With r2SCAN+rVV10, we obtain for triclinic PbSbF₇ [P1̄, triclinic] an elastic constant (C24) of -9.1 GPa, an elastic constant (C25) of 3.2 GPa, an elastic constant (C26) of 3.1 GPa, an elastic constant (C34) of -1.8 GPa, an elastic constant (C35) of -4.6 GPa and an elastic constant (C36) of 0.8 GPa. Calculations on monoclinic Sc₂NiGe [P2₁/m, monoclinic] with r²SCAN yield an elastic constant (C11) of 189 GPa, an elastic constant (C12) of 72.1 GPa, an elastic constant (C13) of 49.0 GPa, an elastic constant (C22) of 175 GPa, an elastic constant (C23) of 92.0 GPa and an elastic constant (C33) of 135 GPa. With r²SCAN, we obtain for Sr3AlN3 [P21/c] an elastic constant (C46) of 8.1 GPa. With r²SCAN, we obtain for orthorhombic ErPtGa [Pnma, orthorhombic] an elastic constant (C44) of 60.6 GPa, an elastic constant (C55) of 16.9 GPa and an elastic constant (C66) of 29.8 GPa. With r²SCAN, we obtain for LaAg3In2 [Cmmm] an elastic constant (C44) of 35.9 GPa, an elastic constant (C55) of 30.1 GPa and an elastic constant (C66) of 31.2 GPa. With r²SCAN, we obtain for MgCoPd6 [P4/mmm] an elastic constant (C11) of 182 GPa, an elastic constant (C12) of 148 GPa, an elastic constant (C13) of 135 GPa, an elastic constant (C33) of 192 GPa, an elastic constant (C44) of 70.8 GPa and an elastic constant (C66) of 82.3 GPa. Calculations on monoclinic Pt₂Cu₂ZnGa₂ [C2/m, monoclinic] with r²SCAN yield an elastic constant (C11) of 262 GPa, an elastic constant (C12) of 148 GPa, an elastic constant (C13) of 117 GPa, an elastic constant (C22) of 213 GPa, an elastic constant (C23) of 124 GPa and an elastic constant (C33) of 196 GPa. Calculations on triclinic K₂H₇P₃O₉ [P1̄, triclinic] with r²SCAN yield an elastic constant (C11) of 43.1 GPa, an elastic constant (C12) of 13.7 GPa, an elastic constant (C13) of 14.4 GPa, an elastic constant (C22) of 25.7 GPa, an elastic constant (C23) of 15.3 GPa and an elastic constant (C33) of 34.2 GPa. Calculations on V3Mn2Rh [P4/mmm] with r²SCAN yield an elastic constant (C11) of 215 GPa, an elastic constant (C12) of 60.0 GPa, an elastic constant (C13) of 75.7 GPa, an elastic constant (C33) of 180 GPa, an elastic constant (C44) of 98.2 GPa and an elastic constant (C66) of 83.3 GPa. Calculations on Ti3Fe2Zn [P4/mmm] with r²SCAN yield an elastic constant (C11) of 205 GPa, an elastic constant (C12) of 66.3 GPa, an elastic constant (C13) of 81.1 GPa, an elastic constant (C33) of 204 GPa, an elastic constant (C44) of 68.3 GPa and an elastic constant (C66) of 75.1 GPa. With r²SCAN, we obtain for Cu2Ga2TeS3 [C2] an elastic constant (C46) of -0.3 GPa. Calculations on monoclinic PdAu₂ [C2/m, monoclinic] with r²SCAN yield an elastic constant (C11) of 223 GPa, an elastic constant (C12) of 154 GPa, an elastic constant (C13) of 129 GPa, an elastic constant (C22) of 197 GPa, an elastic constant (C23) of 137 GPa and an elastic constant (C33) of 224 GPa.